r2SCAN run on monoclinic AgScW2O8 (C2/c, no. 15) finished: high-frequency edge of the phonon DOS = 919 cm-1, maximum ω_LO(Γ) = 912 cm-1, phonon band centre = 368 cm-1, Debye temp. (from avg. phonon frequency) = 707 K, maximum phonon gap = 12 cm-1, zero-point vibrational energy = 68.5 meV/atom
r2SCAN+rVV10 run on monoclinic Ba2Cu2ThSe5 (C2/m, no. 12) finished: calculated bandgap = 0.8 eV
r2SCAN+rVV10 run on monoclinic MnAsSe4 (C2/m, no. 12) finished: total magnetic moment per atom = 0.4 Bohr magnetons per atom
HSE06 + spin-orbit coupling run on monoclinic Hf2ZrNiPd3As4 (Pm, no. 6), valence-band holes finished: Seebeck coefficient α for a doping density of 1e+18/cm³ at room temperature = -8 μV K⁻¹, Seebeck coefficient α for a doping density of 1e+19/cm³ at room temperature = -7 μV K⁻¹, Seebeck coefficient α for a doping density of 1e+20/cm³ at room temperature = -3 μV K⁻¹, Seebeck coefficient α for a doping density of 1e+21/cm³ at room temperature = 26 μV K⁻¹
r2SCAN+rVV10 run on orthorhombic GeS2 (Fdd2), at 300 K finished: median group velocity of heat-carrying phonons along the direction of lowest thermal conductivity = 1.3 km/s, median relaxation time τ of the heat carriers in the most thermally resistive direction = 8.3 ps
r2SCAN run on NiAs-type CuSn, at 300 K (remark: metallic, and in good metals electrons carry most of the heat; the lattice part leaves out scattering by electrons, so may be too high) finished: κ_e (Wiedemann–Franz, 300 K) = 120 W m⁻¹ K⁻¹, lattice thermal conductivity κ_L = 4.5 W m⁻¹ K⁻¹, isotopically pure κ_ph = 4.5 W m⁻¹ K⁻¹, κ_L at 100 nm grain size = 3.1 W m⁻¹ K⁻¹, phonon thermal diffusivity = 2.1 mm²/s, isochoric heat capacity Cv = 2.15 MJ/(m³ K), specific-heat-weighted anharmonic phonon linewidth in percent of frequency = 2.5
r2SCAN run on rhombohedral KLi6BiO6 (R-3m, no. 166) finished: root-mean-square displacement of oxygen along the c axis at 298 K = 0.083 Å, rms thermal displacement of O atoms normal to the c axis at 298 K = 0.086 Å
r2SCAN run on monoclinic CuZn2F8 (C2/m, no. 12), at 300 K finished: v_median of heat carriers along the axis of largest κ = 2.1 km/s, median relaxation time of heat-carrying phonons along the highest-κ direction = 2.8 ps
r2SCAN run on orthorhombic LaGaO3, at 600 K finished: percentage ratio of third-order to harmonic forces under classical thermal sampling = 20, percentage contribution of four-phonon processes to the scattering of heat-carrying phonons = 15, off-diagonal contribution to lattice thermal conductivity in percent = 29
r2SCAN+U and HSE06 run on MgFeCr4O8 (Cm) (remark: signs depend on the cell's orientation) finished: piezoelectric charge constant (d31) = -0.7 pC/N, piezoelectric charge constant (d32) = -0.2 pC/N, piezoelectric charge constant (d33) = 0.9 pC/N, piezoelectric charge constant (d35) = 1.1 pC/N
r2SCAN run on cubic Y3ScO6 (Ia-3, no. 206) finished: mass-specific heat capacity at room temperature = 0.495 kJ/(kg K)
r2SCAN run on olivine-type CaYGaO4 (Pnma) finished: ΔE_f = -3.1 eV/atom